Simulation summary

Within r2SCAN+rVV10, ZrVS₄ [C2/m] is found to have a calculated band gap of 0.00 eV. Within r2SCAN+rVV10, Lu(SH)S [Cmc21] is found to have a calculated band gap of 2.38 eV. A randomly mixed alloy of CuGa₀.₃₇₅B₀.₆₂₅Se₂ [I4̄2d] was studied in HSE06 hybrid DFT, where its calculated band gap equals 2.23 eV. Within HSE06 hybrid DFT, a randomly mixed alloy of ScNb₀.₂₅Ta₀.₇₅O₄ [P2/c] is found to have a calculated band gap of 5.42 eV.